{"formula": "(110) RuNi surface", "sg": "#123", "case": "slab thickness = 10.9 Å", "xc": "LDA", "remark": "doubtful: it includes the strain energy of another functional's geometry", "specific surface energy [J/m2]": 3.1}
{"formula": "(11-20) ordered In0.2Ga0.6Al0.2P surface", "sg": "#160", "case": "slab thickness = 7.8 Å", "xc": "LDA", "remark": "doubtful: it includes the strain energy of another functional's geometry", "specific surface energy [J/m2]": 0.9}
{"formula": "(11-20) ordered In0.5Al0.5As0.5Sb0.5 surface", "sg": "#156", "case": "slab thickness = 10.8 Å", "xc": "LDA", "remark": "doubtful: it includes the strain energy of another functional's geometry", "specific surface energy [J/m2]": 0.6}
{"formula": "(110) cubic CdSe surface", "sg": "#216", "case": "slab thickness = 6.6 Å", "xc": "Stillinger-Weber (force field)", "specific surface energy [J/m2]": 0.8}
{"formula": "(100) Cr3B4 surface", "sg": "#71", "case": "slab thickness = 5.8 Å", "xc": "PBE", "remark": "doubtful", "specific surface energy [J/m2]": 3.6}
{"formula": "YScInN3", "sg": "I4mm", "case": "(110) surface, 9.4 Å film", "xc": "r²SCAN", "specific surface energy [J/m2]": 1.0}
{"formula": "(010) InSe surface", "sg": "#58", "case": "slab thickness = 22.1 Å", "xc": "PET-OMat-S (machine-learned potential)", "specific surface energy [J/m2]": 0.5}
{"formula": "(110) CsTlClI surface", "sg": "#99", "case": "slab thickness = 10.3 Å", "xc": "r²SCAN+D3(BJ)", "remark": "doubtful: it includes the strain energy of another functional's geometry", "specific surface energy [J/m2]": 0.1}